{"formula": "amorphous InGaZnO4", "case": "O atom (neighbours Ga at 1.93 Å (which has 4 O), Zn at 1.96 Å (3 O), In at 2.13 Å (5 O), In at 2.48 Å (5 O); 2.03 Å from the defect) at an O vacancy (charge +2; the missing O was bonded to 2 In and 1 Zn; nearest metals In at 1.9 Å, In at 2.3 Å, Zn at 2.4 Å, Ga at 3.4 Å and Ga at 3.5 Å)", "xc": "r²SCAN ΔSCF", "remark": "not checked against measurements; a learned potential made the glass; includes a lasting rearrangement of the glass; without the cell's charged background, about 0.2 eV higher per unit of positive charge", "O 1s core-level shift (CLS) from the mean O binding energy in the pristine film [eV]": 0.75}
{"formula": "a-In-Zn-O (cation ratio In:Zn = 1:2)", "case": "O atom (neighbours Zn at 1.94 Å (which has 4 O), Zn at 1.97 Å (4 O), Zn at 2.07 Å (4 O), In at 2.14 Å (6 O)), defect-free, quenched sample 2", "xc": "r²SCAN ΔSCF", "remark": "not checked against measurements; a learned potential made the glass", "O 1s core-level shift (CLS) from the mean O binding energy in the pristine film [eV]": 0.46}
{"formula": "a-In-Zn-O (cation ratio In:Zn = 1:1)", "case": "O atom (neighbours Zn at 1.91 Å (which has 4 O), Zn at 1.97 Å (4 O), Zn at 2.07 Å (4 O), In at 2.20 Å (5 O); 2.55 Å from the defect) at interstitial H (charge -1; as H on metal; nearest metals Zn at 1.7 Å, In at 1.8 Å, Zn at 2.5 Å, In at 2.8 Å and Zn at 3.3 Å)", "xc": "HSE06 ΔSCF on r²SCAN geometries", "remark": "not checked against measurements; a learned potential made the glass; usually not the lowest form at this charge; without the cell's charged background, about 0.2 eV higher per unit of positive charge", "O 1s core-level shift (CLS) from the mean O binding energy in the pristine film [eV]": -0.18}
{"formula": "zircon-type HfSiO4", "case": "B_Si, charge -1, atom: O with 1 B at 1.51 Å and 2 Hf at 2.11 to 2.19 Å, 1.5 Å from the defect", "xc": "HSE06 ΔSCF on r²SCAN geometries", "remark": "such values missed their lab check", "change in oxygen 1s binding energy from its perfect-crystal value [eV]": -1.10}
{"formula": "Si2N2O", "sg": "Cmc21", "case": "O_N, charge +1, atom: O with 3 Si at 1.77 to 1.80 Å, part of the defect", "xc": "r²SCAN ΔSCF", "remark": "such values missed their lab check", "change in oxygen 1s binding energy from its perfect-crystal value [eV]": 2.98, "initial-state contribution to the O 1s core-level shift relative to the perfect crystal [eV]": 3.18, "final-state relaxation contribution to the O 1s BE shift from the perfect-lattice value [eV]": -0.20}
{"formula": "c-In2O3", "case": "V_O, charge +2, atom: O with 4 In at 2.13 to 2.33 Å, 2.6 Å from the defect", "xc": "HSE06 ΔSCF on r²SCAN geometries", "remark": "such values missed their lab check", "change in oxygen 1s binding energy from its perfect-crystal value [eV]": 1.18}
{"formula": "low-cristobalite SiO2 (101) facet terminated by single silanols at 4.9/nm²", "case": "O atom (in C12H15HfO; bonded to H and Hf; accepting 2 H bonds from O) of the adsorbed product of the step O-Hf(MeCp)2(OMe)* + H2O + H2O → O-Hf(MeCp)2(OH)* + MeOH + H2O (earlier: Hf(MeCp)2Me(OMe) binds at O-H and loses Me as CH4), coverage 0.61 per nm²", "xc": "r²SCAN ΔSCF on r²SCAN+rVV10 geometries", "remark": "not checked against measurements; the product may have lower forms", "O 1s BE shift from O with 2 bonded H neighbors in H2O vapor [eV]": -2.43, "O 1s BE shift, initial-state part (reference: O bonded to 2 H in gas-phase H2O) [eV]": 0.50, "O 1s final-state shift (screening part only) vs. O bonded to 2 H in H2O(g) [eV]": -2.93}
{"formula": "amorphous Al2O3 on amorphous In3GaZn2O8", "case": "O atom (bonded to 1 H at 0.98 Å, 1 Zn at 2.13 Å and 2 In at 2.20 to 2.32 Å; bonded to the added H; 7.3 Å into the amorphous In3GaZn2O8 from the interface) at an O vacancy with added 2 H (charge +4; 5.7 Å into the amorphous In3GaZn2O8 from the interface) in a stack", "xc": "HSE06 ΔSCF", "remark": "atoms' shifts narrowly missed their lab check; one small model of the interface; includes a wider rearrangement of the stack; the passivant doesn't stay bonded at the defect; the defect has rebonded away from its first site", "O 1s core-electron binding energy shift (ΔCEBE), zeroed at the interior average of the amorphous In3GaZn2O8 film without the defect [eV]": 2.13}
{"formula": "SiO2 on Si(001) (model 2)", "case": "O atom (bonded to 2 Si at 1.63 to 1.65 Å with an angle of 157°; 4.6 Å from the defect's centre; 0.5 Å into the amorphous SiO2 from the interface) at a regular Si-Si bond with added 2 F (charge 0; 1.1 Å into the Si from the interface) in a stack", "xc": "r²SCAN ΔSCF on HSE06 geometries", "remark": "atoms' shifts narrowly missed their lab check; one small model of the interface", "O 1s core-level shift relative to the same atom in the defect-free structure [eV]": -0.07}
{"formula": "orthorhombic Hf0.5Zr0.5O2(100) on amorphous SiO2", "case": "O atom (bonded to 1 H at 0.97 Å, 1 Zr at 2.13 Å and 1 Hf at 2.18 Å; bonded to the added H; 1.1 Å into the orthorhombic Hf0.5Zr0.5O2 from the interface) at interstitial H (charge +1; 0.4 Å into the orthorhombic Hf0.5Zr0.5O2 from the interface) in a stack", "xc": "PBEsol ΔSCF on HSE06 geometries", "remark": "atoms' shifts narrowly missed their lab check; one small model of the interface; the alloy is an ordered stand-in", "core-level O 1s binding-energy shift (relative to the mean line inside the orthorhombic Hf0.5Zr0.5O2 without the defect) [eV]": 2.08, "initial-state part of the O 1s shift (relative to the mean line inside the orthorhombic Hf0.5Zr0.5O2 without the defect) [eV]": 1.20, "O 1s ΔBE, final-state part (ref. mean line inside defect-free o-Hf0.5Zr0.5O2) [eV]": 0.88}
{"formula": "structural model 2 of GeO2 on (001)-oriented Ge", "case": "O atom (bonded to 3 Ge at 1.85 to 1.95 Å; 1.9 Å from the defect's centre; 1.0 Å into the Ge from the interface) at a Ge dangling bond (backed by two O and one Ge) (charge +1; 0.2 Å into the amorphous GeO2 from the interface) in a stack", "xc": "r²SCAN ΔSCF on HSE06 geometries", "remark": "atoms' shifts narrowly missed their lab check; one small model of the interface", "O 1s core-level shift relative to the same atom in the defect-free structure [eV]": 1.49}
{"formula": "HfZrO4", "sg": "Pc", "case": "nearest-neighbor F_O–V_Zr pair, polar orthorhombic phase, Hf and Zr in alternate (001) planes, charge -3, on the O site with 2 Zr at 2.04 to 2.16 Å and 1 Hf at 2.13 Å, atom: O with 2 Hf at 2.06 to 2.08 Å and 1 Zr at 2.12 Å, 2.3 Å from the defect", "xc": "r²SCAN ΔSCF", "remark": "such values missed their lab check", "O 1s binding energy shift with respect to the corresponding site in the pristine bulk [eV]": -1.24, "O 1s XPS chemical shift vs. the mean of all oxygen sites in the defect-free crystal [eV]": -1.02, "initial-state term of ΔE_B(O 1s) (defective minus perfect crystal, same site) [eV]": -1.20, "final-state relaxation contribution to the O 1s BE shift from the perfect-lattice value at the same site [eV]": -0.04}
{"formula": "α-Al2O3", "sg": "R-3c", "case": "N_O, charge -1, atom: O with 4 Al at 1.81 to 2.01 Å, 2.6 Å from the defect", "xc": "PBEsol ΔSCF on r²SCAN geometries", "remark": "such values missed their lab check", "change in oxygen 1s binding energy from its perfect-crystal value [eV]": -0.73}
{"formula": "pristine Ir(111)", "case": "O atom (in MoO2; bonded to Mo, and to Ir of the surface) of the adsorbed product of the step MoO2Cl* → MoO2* + Cl* (earlier: MoO2Cl2 dissociates at its bond to Cl), coverage 0.98 per nm²", "xc": "PBEsol ΔSCF on r²SCAN+rVV10 geometries", "remark": "not checked against measurements; the product may have lower forms", "BE(O 1s) + Φ(adsorbate-free surface) − BE(O 1s, O bonded to Mo in MoO2Cl2 gas) [eV]": -3.05}
{"formula": "amorphous In-Ga-Zn oxide (In:Ga:Zn = 5:1:6)", "case": "O atom (of those within 4 Å) whose 1s level changes most at an O vacancy holding one H (charge -1; with two electrons trapped on metals)", "xc": "LAK ΔSCF on r²SCAN geometries", "remark": "not checked against measurements; a learned potential made the glass; without the cell's charged background, about 0.2 eV higher per unit of positive charge; most sites may ionize in a larger cell; some sites aren't minima in HSE06; some sites include a lasting rearrangement of the glass; most sites are probably less stable than at charge +1", "O 1s BE shift vs. the defect-free film's O mean (average of 12 sites) [eV]": -0.30, "XPS binding-energy shift of O 1s from the oxygen average in the defect-free film (lowest value among 12 sites) [eV]": -1.40, "ΔBE(O 1s) relative to the O mean in the defect-free film (max of 12 sites) [eV]": 0.54}
{"formula": "pristine Rh(111)", "case": "O atom (in CHO2; bonded to H and C) of reacted HCOOH (split into CHO2 (on Rh) and H (on Rh)), coverage 1.01 per nm²", "xc": "r²SCAN ΔSCF on r²SCAN+rVV10 geometries", "remark": "not checked against measurements; other products may be lower", "O 1s BE shift (adsorbate-free surface WF added, ref. O bound to H and C in HCOOH gas) [eV]": -2.78, "initial-state part of the O 1s shift (relative to O bonded to H and C in gaseous HCOOH, after adding the adsorbate-free surface's work function) [eV]": 0.47, "final-state (screening) part of the O 1s shift (relative to O bonded to H and C in gaseous HCOOH, after adding the adsorbate-free surface's work function) [eV]": -3.25}